DFT results

Calculations on a single Y impurity atom in glassy SiO₂ with 1 OH group to 6 Si (mean of per-cell minimum-energy sites) with DD-PBE0 on r²SCAN geometries (remark: not checked against measurements; the glass is a bond-switching model) yield a charge-state transition level (+/3+) referenced to the VBM of 4.51 eV and a charge-state transition level (0/+) referenced to the VBM of 8.27 eV.